Calculated properties

r2SCAN meta-GGA predicts that Fe2AgSbTe4 (space group #39) (remark: doubtful: it relaxed to a cell whose proportions differ from the given one's by over 8%) has a calculated band gap of 0.0 eV.

BLYP gives 4H-SiC (+4.5% [1-100]/[11-20] shear strain) a calculated band gap of 2.1 eV. Experiment gives unstrained SiC (4H, P63mc) a band gap of 3.26 eV (300 K).

HSE06 hybrid DFT gives TiSnVS6 (space group P-31c) a calculated band gap of 0.0 eV.

HSE06 hybrid DFT predicts that AlIn2BAs4 (space group #38) (with the lattice vectors of In2AlBP4) has a calculated band gap of 0.6 eV.

HSE06 hybrid DFT predicts that TlGaFe6 (space group #123) (+1.5% biaxial strain in (001), no Poisson relaxation) has a calculated band gap of 0.0 eV.

HSE06 hybrid DFT predicts that W4ZrSe10 (space group #164) has a calculated band gap of 0.0 eV.

BEEF-vdW predicts that Ir3B2 (space group #74) (-1.5% strain along the [001] axis, no transverse cell relaxation) has a calculated band gap of 0.0 eV.

r2SCAN meta-GGA predicts that Bi3Ga4N (space group #221) has a calculated band gap of 0.0 eV.

HSE06 hybrid DFT gives Pd12NbZrSb2 (space group #139) ([100] axis strained uniaxially by +0.8%) a calculated band gap of 0.0 eV.

HSE06 hybrid DFT gives Sn6CoLa (space group #123) a calculated band gap of 0.0 eV.

HSE12 gives wurtzite HgTe (space group #186) a calculated band gap of 0.2 eV. Experimentally, HgTe (zincblende, F-43m) has a band gap of 0.0 eV (298 K, zero-gap, direct).

r2SCAN meta-GGA gives cubic MnRbCl3 a calculated band gap of 3.8 eV.